[r2SCAN+U] Ca2Ni3O8 (space group C2/m): E_form = -1.59 eV/atom
[r2SCAN] Co4Si4Zr3 (space group Immm): atomic volume = 14.4 Å^3/atom
[RPBE] Ir2Os (space group Immm), (101) surface: E_ads(N) from RPBE = -0.43 eV, E_ads(O) from RPBE = 0.48 eV, RPBE adsorption energy of N relative to that of O = -0.91 eV
[r2SCAN] Li2NbO3 (space group Immm): E_form = -2.54 eV/atom
[r2SCAN] AgHF2 (space group P-6m2): E_form = -1.41 eV/atom
[r2SCAN] pyrope (Al2Mg3O12Si3): E_form = -3.12 eV/atom [expt.: formation enthalpy = -6286.5 kJ/mol (pyrope, 298 K, assessed for consistency with phase equilibria)]
[r2SCAN] Co9Ga8Sn2 (space group P4/mmm) (remark: the magnetic order is undecided): magnetization M = 0.04 Bohr magnetons per atom
[r2SCAN+rVV10] RuTe2Y6 (space group P-62m): E_form = -0.83 eV/atom
[r2SCAN] O7P2Th (space group P-1): self-trapping energy of the electron polaron = 1.32 eV, self-trapped electron level depth = 2.66 eV, depth of the self-trapped electron level on Th = 2.66 eV
[r2SCAN] HfO16Sn8Ti3 (space group C222): K0 = 71 GPa
[HSE06] Li15Mg3N7 (space group P3m1): computed bandgap energy = 0.16 eV
[r2SCAN] Ba2LaO6Sb (space group C2/m): magnetization M = 0.00 Bohr magnetons per atom
[r2SCAN+rVV10] Bi2Cl2MoO5 (space group C2/m): K0 = 44 GPa
[r2SCAN+rVV10] BeSe4Zn3 (space group P-43m): computed bandgap energy = 2.49 eV
[r2SCAN+rVV10] CsCuSe3TeY2 (space group Cmcm), neutral tellurium vacancy, Te-rich growth conditions: defect formation enthalpy ΔHf = 4.54 eV
[r2SCAN] Ba2O5W (space group Pnma): density ρ = 7.29 g/cm^3, decomposition energy (negative if stable) = -23 meV atom⁻¹, cohesive energy = 6.23 eV/atom
[HSE06] S2V (space group P-62c): computed smallest direct gap = 1.03 eV
[r2SCAN+rVV10] Be2Cu3Ga3Hg2Te10 (space group C2): computed bandgap energy = 0.81 eV
[r2SCAN] ThV26 (space group Im-3m), (310) surface: specific surface energy = 2.35 J m-2
[r2SCAN] B4Co3Fe (space group Pm) (remark: the magnetic order is undecided): maximum local moment m_max = 1.68 Bohr magnetons, magnetisation μ0M = 0.20 T, unsigned degree of spin polarisation at EF = 52 %, FM stabilisation energy against the most favourable competing order = 0.0 meV per magnetic atom
[r2SCAN+rVV10] Ge2Ra3SeSi2 (space group I4cm): K0 = 36 GPa
[r2SCAN] Al2LiNZr3 (space group Fd-3m): K0 = 121 GPa
[r2SCAN+U] NaBaLaWO6 (space group P21), neutral O vacancy, O-rich: defect formation enthalpy ΔHf = 5.69 eV
[r2SCAN] BaCu6Si2 (space group Cmcm), (100) surface: electron work function = 3.53 eV
[r2SCAN+U] Ca8H4O20Ti7 (space group P1): E_form = -2.98 eV/atom
[vdW-DF-cx] BSe (space group C2/m): atomic volume = 16.5 Å^3/atom
[r2SCAN] AsOsP (space group Pmn2_1), elements: metals: minimum site-exchange energy of two unlike atoms = 6.36 eV
[r2SCAN] Ir2SSnTi2 (space group I-42d): magnetization M = 0.00 Bohr magnetons per atom
[r2SCAN] Y2MgGeO6 (space group P21/c): E_form = -3.15 eV/atom
[r2SCAN] GaOTi3 (space group Cmcm): K0 = 166 GPa
[r2SCAN] NaSc3Ga4Hf2N10 (space group P3m1): density ρ = 6.59 g/cm^3, decomposition energy (negative if stable) = 26 meV atom⁻¹, cohesive energy = 5.65 eV/atom, Fermi-level density of states = 0.05 per eV per atom
[r2SCAN] Zr5ZnSb2 (space group I4/mcm): E_form = -0.67 eV/atom